Simulation summary

one Pt atom on free-standing pristine monolayer 1T-HfS2, where it lands by r2SCAN+rVV10 → Pt Bader charge -0.19 e, site-projected moment of Pt (Hirshfeld scheme) 0.00 μ_B, total spin moment M<sub>tot</sub> 0 μ_B, shortest Pt–S interatomic distance 2.33 Å, shortest Pt–Hf interatomic distance 2.83 Å